First-principles data

| Crystal | Case | Theory | Remark | Result |
|---|---|---|---|---|
| MeOH adsorbate on a clean GaN(10-10) surface | coverage 1.01 per nm², reacted: split into CH3O (on Ga) and H (on N), 1 O-H bond opened | RPBE-D3//r2SCAN+rVV10 | not checked against measurements; other products may be lower | energy change on reactive adsorption of the gas-phase molecule (negative if exothermic) -2.10 eV |
| aqueous conversion of [Ce(NH2O)(H2O)6]²⁺ (distorted dodecahedral, doublet, ligand bound by 1 O on N and 1 amine N) to [Ce(NH2OH)(OH)(H2O)6]²⁺ (square antiprismatic, doublet, ligand bound by 1 O on N, protonated at amine N) | balanced by liquid water; ligand, in any protonation state: hydroxylamine | PBE0-D3(BJ)/SMD//B3LYP-D4 with no outer waters | not checked against measurements | standard Gibbs energy change (ΔG°, 25 °C) 10.8 kJ/mol |
| H2 on am-SiO2 with a surface OH concentration of 4.1×10¹⁴ cm⁻² | coverage 0.69 per nm², intact | r2SCAN+rVV10 | one small patch, and a learned potential made the glass; the surface is metastable, as it has a lower form | min. nonbonded d(H···H), adsorbate-surface 2.07 Å; largest change in hydrogen-hydrogen bond length on adsorption 0.006 Å |
| In-Ga-O in the amorphous phase (In:Ga at. ratio 1:5) | O atom (bonded to 1 In and 2 Ga; 2.65 Å from the defect) at interstitial H (charge -1; as a hydroxyl; nearest metals Ga at 2.5 Å, In at 2.6 Å, Ga at 2.7 Å, Ga at 3.0 Å and Ga at 3.1 Å) | HSE06 on r2SCAN geometries | such values missed their lab check; a learned potential made the glass; metals trap two of the electrons, and in HSE06 such forms are almost never as stable as charge +1 | C_Q(¹⁷O) 6.19 MHz |